Calculated properties

[r2SCAN] NiAgO₂ (P1, no. 1) (remark: the magnetic order is undecided): magnetic moment = 0.1 Bohr magnetons per atom
[r²SCAN+rVV10] Cd₂Ca₈As₂S₇ (R3̄m, no. 166): magnetic moment = 0.0 Bohr magnetons per atom
[r²SCAN+rVV10] 1T-PdSe₂: magnetic moment = 0.0 Bohr magnetons per atom
[r2SCAN] RhZn₂TlSe₄ (R3̄m, no. 166): magnetic moment = 0.0 Bohr magnetons per atom
[HSE06+D3] CuBSe2 (P21/c): magnetic moment = 0.0 Bohr magnetons per atom
[r2SCAN] Ti8GeSi7 (Pm): magnetic moment = 0.0 Bohr magnetons per atom
[r2SCAN] InTe (P6₃/mmc, no. 194): magnetic moment = 0.0 Bohr magnetons per atom
[LDA] Zn₄Ni₄CoGe₂ (Immm, no. 71): magnetic moment = 0.0 Bohr magnetons per atom
[r2SCAN] Zr₃Y₂C₂N₃ (I4/mmm, no. 139): magnetic moment = 0.0 Bohr magnetons per atom
[r2SCAN] RbNbB2O6 (Pna21): magnetic moment = 0.0 Bohr magnetons per atom
[r2SCAN] Os₂RuRe (Cmcm, no. 63): magnetic moment = 0.0 Bohr magnetons per atom
[r²SCAN+rVV10] TcCsO₄ (Pbcn, no. 60): magnetic moment = 0.0 Bohr magnetons per atom